First-principles data

Hf4CP (I4_1md, tetragonal) / r2SCAN / DOS within ~0.4 eV of E_F 0.423 states/eV per atom
VMoIr10 (Imm2, orthorhombic) / PBEsol / DOS within ~0.4 eV of E_F 0.834 states/eV per atom
TaWNb2Si4P4 (I4mm) / PBEsol / DOS within ~0.4 eV of E_F 0.239 states/eV per atom / shear modulus (VRH average) 123.1 GPa / E_VRH 304.5 GPa / elastic stiffness coefficient c11 391.6 GPa / elastic stiffness coefficient c12 61.85 GPa / elastic stiffness coefficient c13 103.4 GPa
Ni8AgAl3 (P-6m2, hexagonal) / HLE17 (remark: doubtful: the average over energy may be far from the value at the Fermi level itself, and can even change the other way) / DOS within ~0.4 eV of E_F 0.614 states/eV per atom
Pb3Zn3SeTe5 (P3m1, trigonal), fixed Cd3Zn3SeTe5 cell / r2SCAN / DOS within ~0.4 eV of E_F 0.114 states/eV per atom
TiSb4 (Ibam) / HSE06+D3(BJ) / DOS within ~0.4 eV of E_F 0.401 states/eV per atom / highest Γ-point phonon frequency of the simulation cell 322.6 cm-1
Hf3Ta2Se9Te (P3m1, trigonal) / rVV10 / DOS within ~0.4 eV of E_F 0.339 states/eV per atom
Ir7GeSi6 (P4/mmm) / r2SCAN / DOS within ~0.4 eV of E_F 0.440 states/eV per atom
VPt2Al4 (R-3m) / PBEsol (remark: not the ground state) / DOS within ~0.4 eV of E_F 0.500 states/eV per atom / largest atomic spin magnetic moment 1.987 Bohr magnetons
Ca5Ga2P4 (Cmce, orthorhombic), under 6 GPa / r2SCAN / DOS within ~0.4 eV of E_F 0.171 states/eV per atom
In5GaP2As4 (P4mm, tetragonal) / PBEsol / DOS within ~0.4 eV of E_F 0.481 states/eV per atom
InB7P6As2 (P3m1, trigonal), +1.6% biaxial strain parallel to (0001) / HSE06+D3(BJ) / DOS within ~0.4 eV of E_F 0.073 states/eV per atom